DFT results

formula  space group  method  colour parameter L*  CIELAB a*  CIE b*  CIELAB chroma C*
HfMo2  P63/mmc  r2SCAN meta-GGA  84  0.00  3  3
LaPdAlSi2 (lanthanum palladium aluminum silicide)  I-4m2  r2SCAN meta-GGA  74  0.00  -5  5
Zr5O2 (zirconium oxide)  C2/c  r2SCAN meta-GGA  76  -1  1  2
SrAu11Sn intermetallic  C2/m  r2SCAN meta-GGA  85  0.00  12  12
PdAg7 intermetallic  Fm-3m  r2SCAN meta-GGA  89  0.00  7  7
HfPd2Zn intermetallic  I4/mmm  r2SCAN meta-GGA  77  0.00  2  2
SrCuZn2Al  Imm2  r2SCAN meta-GGA  87  -2  6  6
BaNiGa intermetallic  P21/c  r2SCAN meta-GGA  74  2  0.00  2
BaZnAlGe2 (barium zinc aluminum germanide)  I-4m2  r2SCAN meta-GGA  72  -1  -7  7
Sr2PdZn4Ga3 intermetallic  P-4m2  r2SCAN meta-GGA  83  -6  6  9
La2Cu3InSn4 intermetallic  P-4m2  r2SCAN meta-GGA  80  0.00  0.00  0.00
SrAlGe (strontium aluminum germanide)  P63/mmc  r2SCAN meta-GGA  70  0.00  -1  1
TiTaAlC (titanium tantalum aluminum carbide)  P-6m2  r2SCAN meta-GGA  71  4  -1  4
Hf2TiB2 (hafnium titanium boride)  Immm  r2SCAN meta-GGA  78  -5  4  6
Au6Sn2Sb (gold tin antimonide)  C2/m  r2SCAN meta-GGA  88  0.00  1  1
Y6AuS5  C2/m  r2SCAN meta-GGA  80  0.00  15  15